Simulation summary

Q: What does PBEsol give for the neutral platinum vacancy in Ir2La2P3Pt2 [I-4m2, tetragonal] (36-atom host supercell) (remark: doubtful: it relaxed to a cell whose proportions differ from the given one's by over 8%)?
A: The electronic DOS in a window of about ±0.4 eV centered on the Fermi energy is 0.357 states/eV per atom.

Task: estimate the PBEsol result for KS8V5 [C2/m, monoclinic].
Answer: electronic DOS in a window of about ±0.4 eV centered on the Fermi energy 0.608 states/eV per atom, near-EF spin polarization 3.32 % and maximum atom-resolved spin moment 0.317 Bohr magnetons

Q: What does BLYP give for the neutral nickel vacancy in BaCa2LaNi [P4/mmm, tetragonal] (30-atom host supercell)?
A: The electronic DOS in a window of about ±0.4 eV centered on the Fermi energy is 1.055 states/eV per atom.

Q: What does r2SCAN give for Rh2NiInB [P4/mmm] (remark: doubtful: the average over energy may be far from the value at the Fermi level itself, and can even change the other way)?
A: The electronic DOS in a window of about ±0.4 eV centered on the Fermi energy is 0.355 states/eV per atom.

Q: What does optB88-vdW give for As2HfLa2O2Ru [P-4m2, tetragonal]?
A: The electronic DOS in a window of about ±0.4 eV centered on the Fermi energy is 0.277 states/eV per atom.

Q: What does HSE12s give for a neutral copper-on-ruthenium antisite in CuNiRu2 [P4/mmm, tetragonal] (36-atom host supercell)?
A: The electronic DOS in a window of about ±0.4 eV centered on the Fermi energy is 0.717 states/eV per atom.

Q: What does r²SCAN+D3(BJ) give for the neutral scandium vacancy in Ga2OSc6 [Fm-3m, cubic] (36-atom host supercell)?
A: The electronic DOS in a window of about ±0.4 eV centered on the Fermi energy is 0.923 states/eV per atom.

Q: What does PBEsol give for aluminum substituting for silicon (next to 4 Co and 6 Si) in CoMoRuSi3 [R3m, rhombohedral] (1 in every 18 substituted)?
A: The electronic DOS in a window of about ±0.4 eV centered on the Fermi energy is 0.393 states/eV per atom.

Task: estimate the v2-sregTM result for Al substituting for Ga (site 1 of 3) in La2Pd3InGa4 [C222] (1 in 12).
Answer: electronic DOS in a window of about ±0.4 eV centered on the Fermi energy 0.584 states/eV per atom

Q: What does mBEEF give for the neutral niobium vacancy (site 1 of 5) in C3MoN3Nb5 [P3m1, trigonal] (48-atom host supercell)?
A: The electronic DOS in a window of about ±0.4 eV centered on the Fermi energy is 0.331 states/eV per atom.

Q: What does PBEsol give for IrYZn [P31m, trigonal]?
A: The electronic DOS in a window of about ±0.4 eV centered on the Fermi energy is 0.473 states/eV per atom.

Task: estimate the SCAN+rVV10 result for CuMgSb [Pnma, orthorhombic].
Answer: electronic DOS in a window of about ±0.4 eV centered on the Fermi energy 0.134 states/eV per atom